Calculated properties

1. NiSnY in P31m, No. 157, substitutional Al impurity at the Sn site, 1-in-9 replacement: GGA-PBEsol substitution energy 0.4 eV
2. InSb-IV in Cmcm, Mn substituting for In (site 2 of 2), 1 in 12: GGA-PBEsol (remark: doubtful) substitution energy 1.1 eV
3. Sr3Pt in P312, K substituting for Sr, 1 in 18: OFR2 (remark: doubtful: it includes the strain energy of another functional's geometry) substitution energy 0.9 eV
4. La3Ga3Al8 in Immm, Hg substituting for Ga (10-fold site), 1 in 9: HSE substitution energy 0.1 eV
5. La₂Sn₂Sr in P4/mbm, No. 127, substitutional Pb impurity at the Sn site, 1-in-12 replacement: r²SCAN substitution energy 0.2 eV
6. GeHf₃Si₂Ti₃ in P31m, No. 157, substitutional Ta impurity at the Hf site, 1-in-9 replacement: GGA-PBEsol substitution energy 0.3 eV
7. BaRh₆Si₄ in P6̄m2, No. 187, substitutional Pb impurity at the Si site (9-fold site), 1-in-12 replacement: HSE (remark: doubtful: it includes the strain energy of another functional's geometry) substitution energy 3.6 eV
8. AlN₂Sc in Pmc2₁, No. 26, substitutional Hg impurity at the Al site, 1-in-8 replacement: LDA (remark: doubtful: it includes the strain energy of another functional's geometry) substitution energy 5.5 eV
9. Br₂Cs₂I₄Nb in I4/mmm, No. 139, substitutional Bi impurity at the Nb site, 1-in-4 replacement: PET-OMat-S (machine-learned potential) substitution energy 0.2 eV
10. GeSb₂Se₂Te₂ in Cm, No. 8, substitutional As impurity at the Te site (next to 3 Sb), 1-in-12 replacement: HSE (remark: doubtful: it includes the strain energy of another functional's geometry) substitution energy 0.2 eV
11. Cu₂GeTe₄Zn in I4̄2m, No. 121, substitutional Pb impurity at the Ge site, 1-in-4 replacement: r²SCAN+rVV10 substitution energy 0.1 eV
12. Ru3Pt4NiAl4 in Cm, Cu substituting for Pt (next to 3 Al and 5 Ru), 1 in 12: r²SCAN substitution energy 1.3 eV
13. Cr3Si-type Nb₃Pt, substitutional Ga impurity at the Nb site, 1-in-24 replacement: GGA-PBEsol substitution energy -0.2 eV
14. CCdN₂ in R3̄m, No. 166, substitutional Zr impurity at the Cd site, 1-in-8 replacement: PET-OMAD-S (machine-learned potential) substitution energy -3.1 eV
15. AlIn₅P₄Sb₂ in P1, No. 1, substitutional Ge impurity at the P site (site 2 of 4), 1-in-8 replacement: SevenNet-l3i5 (machine-learned potential) substitution energy 0.7 eV
16. AsCu₃S₄ in P4̄3m, No. 215, substitutional W impurity at the Cu site, 1-in-12 replacement: HSE (remark: doubtful: it includes the strain energy of another functional's geometry) substitution energy 0.8 eV